cubic Ca2ZnH6 (space group Fm-3m, cubic)
functional: r2SCAN with independent particles and r2SCAN's gap
ion-clamped dielectric constant within the independent-particle approximation (IPA): 5.69
polarization-dependent absorption edge shift: 0.00 eV